Calculated properties

[PET-OMAD-S (machine-learned potential)] ScTaO4 (I-4m2, #119): bulk modulus = 172 GPa
[hybrid DFT (HSE06)] WSnO4 (Pnna), +1.5% biaxial strain in the (100) plane (remark: doubtful: two programs disagree under PBEsol): calculated minimum direct energy gap = 2.514 eV; vs experiment: unstrained WSnO4 (β, cubic, P213): band gap = 2.6 eV
[PET-MAD-S 1.6 (machine-learned potential)] LiScAuTl (F-43m, #216): lowest ω_opt(Γ) (< 0 if imaginary) = 103.3 cm⁻¹
[MACE-MPA-0 (machine-learned potential)] Mg2PtO4 (Cmmm): mean atomic volume = 12 Å^3/atom
[BLYP] MnFe2Co3 (P4/mmm, #123), (110)-plane biaxial strain: -1.2%: magnetization M = 2.3 μ_B/atom
[rVV10] SiS (Cmc21, #36), (010)-plane biaxial strain: +2% (remark: without LO-TO splitting): top zone-centre optical mode = 551 cm⁻¹
[DFT (r2SCAN)] Ti2Al5Ag (Amm2): Al–neighbour distance averaged over the 12 closest atoms = 2.817 Å
[r²SCAN+SOC] Cs4Hg2PAs (P-6m2): mean atomic volume = 39 Å^3/atom
[DFT (r2SCAN)] AgGaSn (Fmmm, #69): theoretical density = 7.752 g/cm3, ⟨dNN⟩ = 2.822 Å, a-axis lattice constant = 5.606 Å, lattice constant b = 9.494 Å, length of lattice vector c = 9.541 Å, average distance from the Ag site to its 10 nearest neighbors = 2.899 Å
[DFT (r2SCAN)] CaAuZn2 (R3m): phonon-limited in-plane resistivity ρab at 300 K = 20.70 μΩ-cm, ρph(300 K) along c = 68.61 μΩ-cm, total EPC strength λ = 1.047, electronic mean free path ℓ at 300 K = 4.201 nm
[DFT (r2SCAN)] ZrNb2N (P4/nmm, #129): lowest ω_opt(Γ) (< 0 if imaginary) = 84.57 cm⁻¹
[SG4] HfGaGe (Imma, #74) (remark: doubtful: it relaxed to a cell whose proportions differ from the given one's by over 8%): formation energy from the elements = -0.2 eV per atom